Simulation summary

Sc3TiTa (Pnma); r²SCAN; heat of formation 0.11 eV/atom
lanthanum molybdenum oxide (La2MoO6) (I-42m); r2SCANh; heat of formation -3.10 eV/atom
LiMn4Ge3Te8 (P4mm); r²SCAN; heat of formation -0.39 eV/atom
ordered HgTe0.5S0.5 (I-42d); r²SCAN; heat of formation -0.18 eV/atom
cobalt iridium antimonide (CoIrSb6) (Pn-3); r²SCAN; heat of formation -0.27 eV/atom
BaLaOF3 (P4/nmm); r²SCAN; heat of formation -4.15 eV/atom
YbPd2Pb (Fm-3m); r²SCAN; heat of formation -0.66 eV/atom
SmNi2B2C (I4/mmm); r²SCAN; heat of formation -0.53 eV/atom
CsIn(TeO3)Br2 (P-1); HSE; heat of formation -1.34 eV/atom
LiInSnGeN4 (Pc); r2SCANh; heat of formation -0.25 eV/atom
Ge2B2O7 (P-1); r²SCAN; heat of formation -2.04 eV/atom
gallium sulfide (Ga2S3) (R-3m); rev-vdW-DF2; heat of formation -0.58 eV/atom [experiment: Ga2S3 (Cc): formation enthalpy = -122.8 kcal/mol (298 K)]
vanadium oxide (VO) (P63/mmc); r2SCAN+U; heat of formation -2.09 eV/atom [experiment: VO (face-centred cubic, Fm-3m): formation enthalpy = -431.8 kJ/mol (298 K)]
ZrNb3Zn intermetallic (P4mm); r²SCAN; heat of formation -0.10 eV/atom
LiRu7Rh4 intermetallic (P-6m2); r²SCAN; heat of formation -0.01 eV/atom
Li3Mn3Sn2 intermetallic (P4mm); r²SCAN; heat of formation -0.21 eV/atom